Computed values

formula	system	method	remark	result
α-cristobalite SiO2(101) with 4.9 single silanols per nm²	band of the antisymmetric Si-O stretch of O bonded to La and two Si (one mode per cell) at the reacting site after the step La-O-H* + Hf(NMe2)4 → La-O-Hf(NMe2)3* + HNMe2 (earlier: LaCp3 binds at O-H and loses Cp as CpH, then H2O replaces the grafted group's Cp with OH, releasing CpH (twice)), 1.6 nm² cell	r2SCAN+rVV10	other bonds also changed, which the equation doesn't show; the product may have lower forms	average length of the stretching bonds 1.634 Å; Cartesian spring constant between the bonded atoms along the internuclear axis 23.0 eV/Å²; contrib. of named motion to band 62 %
amorphous InGaZnO4 surface model (OH coverage = 6.9 nm⁻²)	band of the O-H stretch of hydrogen-bonded OH bonded to two Zn (one mode per cell) at the reacting site after the step O-H* + Si(OEt)4 → O-Si(OEt)3* + EtOH, 1.2 nm² supercell	r2SCAN+rVV10	one small patch, and a learned potential made the glass; the product may have lower forms	average length of the stretching bonds 0.973 Å; Cartesian spring constant between the bonded atoms along the internuclear axis 44.0 eV/Å²; H···O hydrogen-bond length 1.87 Å
otherwise H-saturated Si(110) surface	band of the Si-H stretch of SiH bonded to three Si (one mode per cell) at the reacting site before the step Cl* + H* → HCl(g) (at two top atoms that face each other across a trough (Ge-Cl and Ge-H)), 1.3 nm² supercell	rev-vdW-DF2	-	average length of the stretching bonds 1.502 Å
hydroxylated m-HfO2(001) with 7.6 bridging OH/nm²	band of the antisymmetric Mo-O stretch of O bonded to two Hf and Mo (mixed with the skeletal bend at Hf bonded to seven O; skeletal bend at Mo bonded to five O; the higher in wavenumber of 2 such; one mode per cell) at the reacting site after the step O-H* + O-MoO2Cl* → (O)2MoO2* + HCl (earlier: MoO2Cl2 binds at O-H and loses Cl as HCl), 1.1 nm² supercell	rev-vdW-DF2	the product may have lower forms	average length of the stretching bonds 1.948 Å
(0001) face of beta-Si3N4 carrying 6.0 NH2 sites and 6.0 NH sites per nm²	band of the symmetric N-H stretch of NH2 bonded to Hf (one mode per cell) at the reacting site before the step N-Hf(NH2)(NEtMe)2* + NH3 → N-Hf(NH2)2(NEtMe)* + HNEtMe (earlier: Hf(NEtMe)4 binds at N-H and loses NEtMe as HNEtMe, then NH3 replaces the grafted group's NEtMe with NH2, releasing HNEtMe), 1.5 nm² supercell	DFT (PBEsol)	-	average length of the stretching bonds 1.023 Å
bare Ir(111)	band of the C-C stretch of CH bonded to two C and Ir (mixed with the C-C stretch of C bonded to three C; one mode per cell) at the reacting site after the step Pt(MeCp)Me3 → Pt(MeCp)Me2* + Me*, 1.0 nm² cell	r2SCAN+rVV10	other bonds also changed, which the equation doesn't show; the product may have lower forms	average length of the stretching bonds 1.442 Å; Cartesian spring constant between the bonded atoms along the internuclear axis 22.1 eV/Å²; contrib. of named motion to band 32 %
bare Mo(110) surface	band of the symmetric Mo-C stretch of CH3 bonded to three Mo (one mode per cell) at the reacting site after the step OMe* → O* + CH3* (earlier: OMe is adsorbed alone), 1.1 nm² supercell	DFT (PBEsol)	the product may have lower forms	average length of the stretching bonds 2.321 Å
bare Ru(0001) surface	band of the symmetric Ru-Mo stretch of Mo bonded to three Cl and four Ru (mixed with the motion of the slab's own bonds; Mo-Cl stretch of Cl bonded to Mo and Ru; one mode per cell) at the reacting site after the step MoCl4* → MoCl3* + Cl* (earlier: MoCl5 dissociates at its bond to Cl), 1.0 nm² supercell	DFT (PBEsol)	the product may have lower forms	average length of the stretching bonds 2.231 Å
bare Rh(111)	band of the symmetric C-H stretch of CH3 bonded to Al and Rh (one mode per cell) at the reacting site before the step Cl* + AlMe2* → AlMe2Cl (earlier: AlMe2Cl monomer dissociates at its bond to Cl), 1.0 nm² cell	DFT (PBEsol)	-	average length of the stretching bonds 1.110 Å